| crystal | space group | system | method | computed band gap [eV] |
|---|---|---|---|---|
| Ba2Mg2As2O | I4/mmm | - | HSE | 0.91 |
| Ag₂CuSn | P4/mmm, No. 123 | lattice fixed to that of Pd₂CuSn | GGA-PBEsol | 0.00 |
| ordered Zn₀.₂₅Hg₀.₇₅S | Amm2, No. 38 | - | HSE | 0.98 |
| NaCuC2 | P4/mmm | +0.5% uniaxial strain along [100] | evGW0@r2SCAN | 2.25 |
| YZrSb₂ | C2/m, No. 12 | - | r²SCAN | 0.00 |
| Ru₃Cu₂Ag | P3m1, No. 156 | - | r2SCAN+rVV10 | 0.00 |
| Ti₂CoAl₃ | P4/mmm, No. 123 | - | HSE | 0.00 |
| BaPdO₃ | P6₃mc, No. 186 | +2.4% [11-20] uniaxial strain | LMBJ | 2.84 |